- ZnTe, Sb-for-Zn substitution, minimum-energy configuration at every charge state: DD-r2SCAN (remark: not checked against measurements) triply degenerate eigenvalue of the elastic dipole tensor (q = +2, E_F = E_v, > 0 for dilatation of the crystal) 9.9 eV
- anatase (TiO₂), vanadium-for-Ti substitution, total magnetic moment 0 μB for q = +1 and 1 μB for q = 0: DD-r2SCAN + one-dimensional multiphonon theory with HSE06 coupling (remark: the carrier changes its orbital on the way; the host also self-traps holes; such values missed their lab check badly, and real capture can be far faster) hole capture cross section by direct multiphonon emission at room temperature for the defect in charge state 0 1.9e-21 cm²
- hexagonal La2O3 in P-3m1, Zr on La's site next to interstitial H, charge 0, on the O site with 4 La at 2.37 to 2.45 Å, atom: O with 4 La at 2.31 to 2.58 Å and 3 O at 2.85 to 2.88 Å, part of the defect: HSE06 ΔSCF on r2SCAN geometries (remark: such values missed their lab check) O 1s BE shift referenced to the mean over O sites in the pristine host -0.17 eV
- the aqueous cleavage of the Ge-Ge bond of Ge(GeH3)2(OH)-GeH3 (a cluster model of germanium) by NH2O⁻, 3 further explicit waters, etchant at 1 mol/L, associative path: ωB97M-V/C-PCM//B3LYP-D4 (remark: this method missed its lab check; the change with temperature is unreliable; ωB97M-V's barriers for Ge and SiGe are far above those from measured etch rates) log₁₀(k_TST/s⁻¹) per bond (80 °C, [etchant] = 1 M) 1.6
- ZnInGaO₄ in No. 160, Ge-for-In substitution, ordered model, q = +1, n_def = 1×10²⁰ cm⁻³, T = 300 K, BTE-RTA without phonon-carrier scattering: PBEsol (partly with r2SCAN force constants) + T-matrix and Boltzmann transport (remark: the same calculation in r2SCAN missed its lab check on dopants that give free carriers; the defect's scattering is probably a little low; the real, disordered material conducts heat much less well) phonon MFP Λ at κ_cum/κ_L = 50% 190 nm
- HfF₄(100) with an extra HfF₄ formula unit, reaction Hf(OCH3)3* + F* → HfF(OCH3)3(g) at the added Hf atom (originally bonded to 6 F), 1.52 nm^2 surface supercell: ωB97M-V//r2SCAN+rVV10 (remark: not checked against measurements) energy required for desorption of the etch product 3.19 eV
- gaseous GaMe(CF3), name: methyl(trifluoromethyl)gallium: binary-encounter-Bethe (BEB) theory on G0W0 levels//ωB97X-D3(BJ) (remark: not checked against measurements) total electron-impact ionization cross section at 70 eV 11.0 Å², total electron-impact ionization cross section at 100 eV 11.3 Å², total electron-impact ionization cross section at 200 eV 9.95 Å², total electron-impact ionization cross section at 500 eV 6.48 Å², total electron-impact ionization cross section at 1000 eV 4.14 Å²
- Cu₂Al₃ in No. 164, self-supporting film (orientation (112̄0), thickness 0.61 nm), thickness of 3 atomic planes: RPBE on rescaled r2SCAN geometries (remark: not checked against measurements) energy per atom relative to the bulk crystal at 0 K 0.264 eV/atom, effective surface energy γ_eff at 0 K (excess energy per nominal area) 0.86 J/m^2
- non-crystalline Ga-Zn oxide of metal composition Ga:Zn = 2:1, O atom (bonded to 2 Ga and 2 Zn; to 1 Ga and 2 Zn without the defect; 2.75 Å from the defect) at interstitial H (charge -1; as H on metal; nearest metals Ga at 1.6 Å, Zn at 2.5 Å, Zn at 3.0 Å, Zn at 3.1 Å and Zn at 3.2 Å): r²SCAN (remark: such values missed their lab check; a learned potential made the glass; usually not the lowest form at this charge; the sign means little, as η is near 1) ¹⁷O quadrupole coupling constant (C_Q) -2.24 MHz, asymmetry parameter of the nuclear quadrupole interaction 0.94
- Hf in place of one Ti atom 2.2 Å below the TiN(100) surface: rev-vdW-DF2 Hf height above the topmost atoms of the clean surface -2.17 Å, displacement Δr of Hf from its nominal lattice site 0.03 Å, shortest Hf–N distance 2.16 Å, shortest Hf–Ti distance 2.96 Å, Bader effective charge of Hf 1.90 e, maximum displacement of the host atoms 0.06 Å
- RuF₅ on the Al/Ru-terminated (110) surface of RuAl: rev-vdW-DF2 zero-point energy change on adsorption (ΔZPE) 0 eV, adsorbate net charge from Bader charge analysis -2.33 e, ΔΦ_ads at an area of 1.01 nm² per adsorbate 1.23 eV, upper end of the adsorbate's harmonic vibrational spectrum 574 1/cm
- 2H-MoS₂:Te (P63/mmc, [Te] = 7.7×10²⁰ cm⁻³, 2.08% of S sites), layered bulk crystal, periodic neutral dopants, pristine r2SCAN+rVV10 cell, no SOC: TASK on r2SCAN+rVV10 geometries (remark: not checked against measurements) VBM shift upon doping, with host-core alignment 0.011 eV, spectral weight retained by the valence band edge 99 %, percentage contribution of tellurium to the valence band maximum (VBM) 0.6 %, CBM shift upon doping, with host-core alignment -0.031 eV, retained spectral weight at the conduction band minimum (CBM) 93 %, Te share of the CB edge 2.1 %
- ferroelectric orthorhombic HfO₂, Ta-for-Hf substitution adjacent to a Sc-for-Hf substitution, charge -1, spin 1/2, about C1 symmetry, nucleus: O with 1 Ta at 2.13 Å and 3 Hf at 2.13 to 2.24 Å, 2.13 Å from the atom with the most spin: HSE (remark: the electron may be partly the host's own) ¹⁷O A-tensor eigenvalue of smallest magnitude 4.35 MHz, ¹⁷O principal hyperfine coupling constant (middle by magnitude) 5.32 MHz, largest-magnitude principal value of the ¹⁷O hyperfine tensor -6.02 MHz, core-polarization contribution to the ¹⁷O isotropic hyperfine coupling constant 1.42 MHz
- α-cristobalite SiO₂(101) slab bearing 4.9 single silanols (≡Si-OH) per square nanometer of surface, band of the O-H stretch of OH bonded to Si (the higher in wavenumber of 2 such; one mode per cell) at the reacting site after the step O-HfCl3* + Me2NNH2 → O-HfCl2(NHNMe2)* + HCl (earlier: HfCl4 binds at O-H and loses Cl as HCl), supercell cross-section 1.6 nm²: rev-vdW-DF2 (remark: such values missed their lab check in r2SCAN+rVV10; the product may have lower forms) band position (harmonic approximation) 3720 1/cm
- InP, vacancy on the In sublattice adjacent to a Si-for-In substitution, charge -1, C1 symmetry, local vibrational mode: the 7th highest of 7, in a phonon gap: r²SCAN fraction of the mode's kinetic energy localized on the defect's Si atom 0.27, squared amplitude of the normalised mass-weighted eigenvector on a P atom 2.34 Å from the defect Si, larger of 2 such values 0.26, mode KE fraction on one P (2.32 Å from defect Si) 0.09, mode KE fraction on one P at 2.34 Å from defect Si (lower of 2 values) 0.04, mode KE fraction on one P (2.25 Å from defect Si) 0.03, angle between ⟨111⟩ and the displacement of the defect Si atom 6 deg
- Cu in No. 225, ordered alloy with Au substituting for 1 of 16 Cu atoms, charge-neutral Cu₁₅Au supercell (Im-3m): r²SCAN (remark: good to about 1 Å³) (V_alloy − V_host) per Au atom 6.8 Å^3